With r²SCAN+rVV10, we obtain for hexagonal BN(0001) covered by hexagonal La(0001) (remark: this method failed a lab check: work of separation) a work of separation of 0.444 J/m^2.

Calculations on monolayer TiS<sub>3</sub>/NbS<sub>2</sub> with r²SCAN+rVV10 yield a work per unit area to rigidly separate the interface of 0.311 J/m^2, an interfacial separation d<sub>int</sub> of 3.29 Å, a work function Φ of the contact of 6.24 eV and a change in vacuum level upon adsorption of the 2D material of -0.596 eV.

Calculations on fcc Cu(100) covered by orthorhombic PtGe<sub>2</sub>(101), fit 4 with r²SCAN+rVV10 yield a work of separation of 2.50 J/m^2, a shortest interfacial contact distance of 2.32 Å and a contact potential difference Φ(PtGe<sub>2</sub>) − Φ(Cu) of 0.0168 eV.

Calculations on cubic Si(111) covered by palmierite-type Ba<sub>3</sub>V<sub>2</sub>O<sub>8</sub>(0001) with r²SCAN+rVV10 yield a shortest interfacial contact distance of 3.38 Å.